Simulation summary

1. thermal ALD cycle MoF$_{5}$/purge/CH$_{3}$CH$_{2}$I/purge/H$_{2}$/purge for Mo growth on Mo(110), doses: 10 Pa for 2 s then 100 Pa for 10 s then 100 Pa for 10 s, with 5 s purges: a mean-field microkinetic model on rev-vdW-DF2 (worse than guessing on published processes) (remark: this model missed its lab check; by-products leave only because the model's crowding weakens their binding; self-limited growth) net Mo growth per cycle (300 °C) 1.0 atoms/nm²